DFT results

α-quartz SiO2(10-10) with 7.6 vicinal silanols per nm², etch step (*O)3SiF + Cl2(g) → (*O)2SiClF + *OCl (Cl2 breaking the Si-O back bond), 1.31 nm² cell
functional: r2SCAN+rVV10
remark: the reference surface relaxed to a lower form
μ⊥(products adsorbed) − μ⊥(initial surface) per cell, positive toward the vacuum: 0.01 e Å